gaseous PF3⁻, doublet, anion of: phosphorus trifluoride by ωB97X-D3(BJ) (remark: the ion is at best metastable) -> shortest distance from the central phosphorus atom to a ligand fluorine atom 1.639 Å, longest P(center)–F(ligand) distance 1.783 Å, smallest angle between two P–F bonds at the same P atom 86 degrees, largest F–P–F bond angle 173 degrees
Pca2₁ ZrO2 with 6.25% Sc on cation sites, compensated by vacancies on 1.56% of O sites, (111) film, -1% biaxial strain, Zr30Sc2O63 SQS cell, single domain, axis 1 = long axis, axis 3 ∥ P (fluorite reference) by r²SCAN+rVV10 (remark: not checked against measurements) -> effective d33 of a film clamped by its substrate, along the film normal -2.24 pm/V
Zn-doped GaN (P63mc, 2.78% of Ga sites substituted, 1.2×10²¹ cm⁻³), periodically doped with neutral impurities, r2SCAN cell parameters from before doping, excluding SOC by TASK on r²SCAN geometries (remark: not checked against measurements) -> E_V − E_F (undoped host with the same number of holes in jellium) 0.163 eV
InAs (F-43m) with Mg replacing 3.12% of the In atoms (5.6×10²⁰ cm⁻³), without spin-orbit coupling, r2SCAN+rVV10 cell size and shape kept as before doping, periodically spaced neutral dopants by TASK on r²SCAN geometries (remark: not checked against measurements) -> scattering potential of the dopant for valence band holes (product of cell volume and r.m.s. matrix element, wave vector change 0.52 Å⁻¹, 0.24 eV from the band edge) 15 eV Å³
amorphous In-Ga-Zn-O (In:Ga:Zn = 5:1:6), O atom (bonded to 1 In and 3 Zn at 1.95 to 2.14 Å), quenched sample no. 4, free of defects by HSE06 on r²SCAN geometries (remark: such values missed their lab check; a learned potential made the glass) -> nuclear quadrupole coupling constant C_Q of ¹⁷O -2.62 MHz
CHCHC adsorbed on Rh(111) precovered with 4.0 N per nm², 1.01 nm² cell by r²SCAN+rVV10//rev-vdW-DF2 (remark: the same calculation in rev-vdW-DF2 missed its lab check on clean surfaces; the slab's lower magnetic state isn't used) -> formation energy referenced to gas-phase CH4 and H2 3.76 eV, change in adsorption energy relative to the clean surface (positive = weaker binding) 0.43 eV
CH3Br(ads) on nitrogen-terminated ε-TaN(10-11) by rev-vdW-DF2 (remark: this method missed its lab check) -> adsorption energy E_ads (negative = bound) -1.27 eV, formation energy w.r.t. CH4(g) + HBr(g) + H2(g) -0.51 eV
bare Cu(111) surface, Br atom (in Br2Ge; bonded to Ge, and to 3 Cu of the surface; one of 2 alike) of reacted GeBr4 (split into Br2Ge (on Cu) and 2 × Br (on Cu)), adsorbed at an areal density of 1.14/nm² by r²SCAN ΔSCF on r²SCAN+rVV10 geometries (remark: its lab check passed, but had no case like this; other products may be lower) -> Br 3d5/2 core-electron binding energy (CEBE) from E_F on a scale anchored to one measured line 68.89 eV